DFT results

Task: estimate the LAK result for rhombohedral bismuth ferrite (-3% biaxial strain in the (0001) plane, other dimensions held).
Answer: maximum local spin moment 4.000 μ_B
Experimentally, unstrained BiFeO3 (R3c) has an ordered moment of 3.75 μB (for Fe).

Q: What does LAK give for B2NP (P-4m2) (+2.4% biaxial strain in the (001) plane, other dimensions held)?
A: The effective mass of electrons is 0.37 mₑ.

Task: estimate the HSE06 result for PtIr (Pmma, no. 51) (remark: without LO-TO splitting).
Answer: maximum zone-center phonon frequency (no LO-TO splitting) 192 1/cm

Task: estimate the GGA-PBEsol result for WTi2 (P-3m1, no. 164).
Answer: formation energy 0.0 eV per atom

Q: What does r²SCAN give for Cr2Mo6ZrHf3 (R3m, no. 160)?
A: The lowest zone-center optical phonon frequency (negative if imaginary) is 91.90 1/cm.

Q: What does GGA-PBEsol give for NiRu2W (P4/mmm, no. 123) (+1% uniaxial strain along [001])?
A: The V/N is 13 Å3/atom.

Task: estimate the LDA result for magnesium aluminate spinel (Fd-3m, no. 227) (+2% uniaxial strain along [110], other dimensions held).
Answer: E_strain 3.918 meV atom⁻¹ and uniaxial tensile stress (negative in compression) 7.108 GPa

Q: What does GGA-PBEsol give for PtTi3 (Pm-3n, no. 223) (at 3 GPa)?
A: The lowest zone-center optical phonon frequency (negative if imaginary) is 120.4 1/cm.

Q: What does optB88-vdW give for RhAuO2 (P63/mmc, no. 194)?
A: The formation energy is -0.7 eV per atom.

Q: What does r²SCAN give for HgNiRhSc (F-43m, no. 216)?
A: The formation energy is -0.4 eV per atom.

Q: What does N12-SX give for Al2Ir (Fm-3m, no. 225)?
A: The DOS near EF (about ±0.2 eV) is 0.334 states/eV per atom and the avg. Fermi velocity vF is 10.92 10⁵ m/s.

Q: What does r2SCAN-L give for RhRuLaP2 (I-4m2, no. 119)?
A: The DOS near EF (about ±0.2 eV) is 0.432 states/eV per atom.

Q: What does B3PW91 give for inverse perovskite PbBa3O (Pm-3m, no. 221) (on the lattice of Ba3SnO)?
A: The calculated band gap is 0.0 eV.

Task: estimate the HISS result for Ag2Ni2CaSrSi4 (C222, no. 21).
Answer: calculated band gap 0.0 eV

Task: estimate the r²SCAN result for Al2CO (P-4m2) (+4.5% biaxial strain in the (001) plane).
Answer: E_strain 32.23 meV atom⁻¹ and avg. in-plane stress (+ = tension) 10.41 GPa

Q: What does LAK give for CuMnIr2Mg8 (P422, no. 89) (remark: not the ground state)?
A: The net magnetic moment μ is 0.4 μB per atom.